Formula; Symmetry; System; Method; Result
AlMnB; C2/m; -; r²SCAN; min. internuclear distance 1.684 Å
Zr₅Sb₃P; P6₃/mcm; neutral Sb-on-Zr antisite defect (17-fold site), simulation box of 36 atoms; HSE06; N(E) within ~0.4 eV of EF 0.449 states/eV per atom